* hexagonal Co4PdCu (P-6, hexagonal): DFT-PBEsol lattice constant a 4.373 Å, lattice constant c 4.109 Å, density 9.898 g/cm³, mean distance to the nearest neighbour 2.493 Å, shortest distance from Co to its first shell of neighbours 2.475 Å, longest distance from Co to its first shell of neighbours 2.624 Å
* orthorhombic BaPdS2O (Cmcm, orthorhombic): DFT-HSE06 theoretical band gap 0.00 eV
* orthorhombic PtCuPTe2 (Cmc21, orthorhombic), +2% equibiaxial strain in (100): DFT-PBEsol density of states within about 0.2 eV of the Fermi level 0.276 states/eV per atom, energy relative to the unstrained cell 8.139 meV/atom, mean in-plane stress, positive in tension 3.011 GPa
* tetragonal Hf2Ti2IrCu (P4/mmm, tetragonal), -2.4% equibiaxial strain in (001): TM density of states within about 0.2 eV of the Fermi level 0.494 states/eV per atom
* triclinic CaAg2PbSSe3 (P1, triclinic), 2 GPa: DFT-PBEsol density of states within about 0.2 eV of the Fermi level 0.469 states/eV per atom
* tetragonal Np2Te5 (P42/nmc, tetragonal), +1% [110] uniaxial strain: PET-OMat-S (machine-learned potential) volume 29.6 Å³/atom
* Ba2WInO6 (Fm-3m), on the lattice of Ba2WAlO6: rSCAN density of states within about 0.2 eV of the Fermi level 0.709 states/eV per atom
* trigonal Cd3ZnSSe3 (P3m1, trigonal), -0.75% [1-100] uniaxial strain: DFT-HSE06 volume 26.6 Å³/atom